r²SCAN+rVV10 predicts that non-polar orthorhombic (Pbcn) Hf0.5Zr0.5O2 with Ba on 6.25% of the cation sites and W on 6.25% of the cation sites (stress-free, one quasi-random Hf14Zr14Ba2W2O64 cell) has an average AIM (Bader) charge of Ba of 1.56 e, an average AIM (Bader) charge of Hf of 2.72 e, an average AIM (Bader) charge of Zr of 2.69 e, an average AIM (Bader) charge of W of 3.14 e and an average AIM (Bader) charge of O of -1.33 e. r²SCAN+rVV10 gives polar Pca2₁ Hf0.5Zr0.5O2 containing Ba on 3.12% of cation sites together with compensating O-site vacancies on 1.56% of O sites (coherent with the (111) plane of the polar phase at -3% biaxial strain, in its own most stable orientation, one SQS supercell (Zr16Hf15BaO63)) an average AIM (Bader) charge of Ba of 1.52 e, an average AIM (Bader) charge of Hf of 2.71 e, an average AIM (Bader) charge of Zr of 2.68 e and an average AIM (Bader) charge of O of -1.35 e. r²SCAN+rVV10 predicts that polar Pca2₁ HfO2 containing Ba on 6.25% of cation sites together with compensating O-site vacancies on 3.12% of O sites (coherent with the (111) plane of the polar phase at 0% biaxial strain, in its own most stable orientation, one SQS supercell (Hf30Ba2O62)) has an average AIM (Bader) charge of Ba of 1.53 e, an average AIM (Bader) charge of Hf of 2.72 e and an average AIM (Bader) charge of O of -1.36 e.